First-principles data

* paraguanajuatite (Bi₂Se₃), ε_[0001] = -1.5%, uniaxial: HSE06+D3(BJ) calculated band gap Eg 0.5 eV; vs expt.: unstrained Bi2Se3 (tetradymite, R-3m): band gap = 0.27 eV (298 K)
* Ti2TaMo3 in Cmmm: DFT-PBEsol calculated band gap Eg 0.0 eV
* CaIn3 in Fm-3m: DFT-PBEsol (remark: without LO-TO splitting) highest-frequency Γ mode without LO–TO splitting 157 cm^-1
* SrSe in R3m, No. 160, cell parameters taken from SrS: hybrid DFT (HSE06) calculated band gap Eg 3.0 eV; vs expt.: unstrained SrSe (NaCl type, Fm-3m): band gap = 3.81 eV (single crystal, 2 K, indirect, X conduction band to Γ valence band)
* HfPt₂SSe₅ in P3m1, No. 156: rVV10 E_f -0.7 eV atom⁻¹
* LiAg4F5 in I4/m: hybrid DFT (HSE06) calculated lowest direct band-gap energy E_dir 1.693 eV
* K₃HCl₂ in P-3m1, No. 164, +1.5% [11-20] uniaxial strain, lateral dimensions fixed: DFT (r2SCAN) (remark: without LO-TO splitting) highest-frequency Γ mode without LO–TO splitting 620 cm^-1
* PbZn₃TeS₃ in Pm, No. 6: DFT (LDA) E_f -0.6 eV atom⁻¹
* TaSnSSe₃ in P3m1, No. 156: r²SCAN+rVV10 mean atomic volume 23 Å³ per atom
* VMo2W3 in P4/mmm, on the lattice of VNb2W3: vdW-DF3-opt2 average DOS within approximately ±0.2 eV of the Fermi level 0.510 states/eV per atom
* SrOBr in C2/m, No. 12, cell parameters taken from CaOBr: DFT (LDA) lowest optical phonon frequency at Γ (imaginary shown as negative) 62.05 cm^-1
* Sc₂CoPd in P4/mmm, No. 123: rMS-RPBEl E_f -0.7 eV atom⁻¹
* MgO in F-43m, No. 216: DFT-PBEsol calculated band gap Eg 3.5 eV; vs expt.: MgO (NaCl type, Fm-3m): band gap = 8.0 eV
* YAgTeSe in Cmm2, No. 35: TASK conduction-band effective mass 0.39 m_e
* AuAlS₂ in Pccm, No. 49: r²SCAN+D3(BJ) conduction-band effective mass 0.35 m_e
* Zn2SeTe in R3m: PET-OMAD-S (machine-learned potential) relative energy vs. the P3m1 polymorph -3.31 meV per atom
* Pb₃CdS₂Se₂ in R3m, No. 160, -4.5% [11-20] uniaxial strain, lateral dimensions fixed: PET-OMAD-S (machine-learned potential) strain energy per atom 14.16 meV per atom, uniaxial stress σ (positive in tension) -4.229 GPa
* CoPdSi₂ in Pmc2₁, No. 26: DFT (r2SCAN) E_f -0.5 eV atom⁻¹
* Cd₄ZnHgSe₆ in P1, No. 1: PET-OMat-S+D3(BJ) (machine-learned potential) polycrystalline shear modulus in the Voigt-Reuss-Hill approximation 15.72 GPa, Hill Young's modulus EH 42.75 GPa, max. Γ phonon freq. (computed cell) 202.7 cm^-1, excess enthalpy over a mechanical mixture of Cc Cd₂HgSe₃ and Cc Cd₂ZnSe₃ 3.039 meV per atom, VRH Poisson's ratio 0.360, polycrystalline P-wave velocity 3.478 km s⁻¹
* K₂NaBi in F-43m, No. 216: PET-OMat-S (machine-learned potential) polycrystalline shear modulus in the Voigt-Reuss-Hill approximation 5.41 GPa, Hill Young's modulus EH 14.32 GPa, elastic stiffness constant C11 18.56 GPa, elastic stiffness constant C12 10.91 GPa, elastic stiffness constant C44 6.84 GPa, VRH Poisson's ratio 0.323
* VPdSi₂ in P4/mmm, No. 123: DFT (r2SCAN) D_calc 6.697 g/cm³, ⟨dNN⟩ 2.539 Å, unit cell dimension a 3.023 Å, unit cell dimension c 5.792 Å, avg. NN distance at the V site (8 neighbors) 2.492 Å
* NiZrO₃ in R-3, No. 148: PET-OMat-S (machine-learned potential) polycrystalline shear modulus in the Voigt-Reuss-Hill approximation 84.67 GPa, Hill Young's modulus EH 214.8 GPa, elastic stiffness constant C11 289.8 GPa, elastic stiffness constant C12 154.0 GPa, elastic stiffness constant C13 63.69 GPa, elastic stiffness constant C33 268.4 GPa
* Cd3SnSe4 in I-42m: r²SCAN0 calculated band gap Eg 2.4 eV
* cubic Ni₄N, -1.6% (001) biaxial strain: OFR2 mean atomic volume 10 Å³ per atom